Computed values

crystal & symmetry & case & theory & remark & result \\
\hline
rhombohedral AlBNAs & #160 & biaxially strained by +0.8% in the (10-10) plane & PET-OMAD-S (machine-learned potential) & - & strain energy Es 1.649 meV per atom; ⟨σ∥⟩ (tension positive) 2.607 GPa \\
LiI & P63mc & +4.5% shear strain between [11-20] and [0001] & DFT (r2SCAN) & doubtful: the cells may differ in a second way, such as a distortion that only some of them made, so their differences needn't come from the stated change & strain energy Es 1.673 meV per atom; shear stress component 0.226 GPa \\
cubic barium fluoride & - & ε_[110] = -1.5%, uniaxial & DFT (PBE) & - & strain energy Es 1.111 meV per atom; uniaxial stress (tension positive) -1.147 GPa \\
cubic boron phosphide & - & +1.5% [111] uniaxial strain, lateral dimensions fixed & DFT (PBEsol) & - & strain energy Es 2.947 meV per atom; uniaxial stress (tension positive) 6.087 GPa \\
SiSn & P-6m2 & +1.5% biaxial strain in the (0001) plane & DFT (r2SCAN) & - & strain energy Es 5.790 meV per atom; ⟨σ∥⟩ (tension positive) 2.231 GPa \\
B3 beryllium telluride & - & biaxially strained by +2.4% in the (110) plane & SCAN & - & strain energy Es 10.70 meV per atom; ⟨σ∥⟩ (tension positive) 3.092 GPa \\
In2GaN3 & P-3m1 & +1% biaxial strain in the (0001) plane & MACE-MPA-0 (machine-learned potential) & - & strain energy Es 2.754 meV per atom; ⟨σ∥⟩ (tension positive) 3.644 GPa \\
trigonal CaZn2Sb2 & #164 & biaxially strained by +1% in the (0001) plane & DFT (r2SCAN) & - & strain energy Es 1.787 meV per atom; ⟨σ∥⟩ (tension positive) 1.069 GPa \\
face-centered cubic platinum & - & ε_[110] = +3%, uniaxial & GFN1-xTB (tight binding) & - & strain energy Es -4.833 meV per atom; uniaxial stress (tension positive) -1.497 GPa \\
delta-tungsten carbide & - & ε_[0001] = +1.2%, uniaxial & MACE-MPA-0 (machine-learned potential) & - & strain energy Es 3.553 meV per atom; uniaxial stress (tension positive) 9.353 GPa \\
rutile-type silica & - & +2% [100] uniaxial strain, lateral dimensions fixed & non-SCC DFTB (tight binding) & - & strain energy Es 5.178 meV per atom; uniaxial stress (tension positive) 11.03 GPa \\
galena (lead sulfide) & #225 & biaxially strained by -1.5% in the (111) plane & DFT (r2SCAN) & - & strain energy Es 3.288 meV per atom; ⟨σ∥⟩ (tension positive) -1.304 GPa \\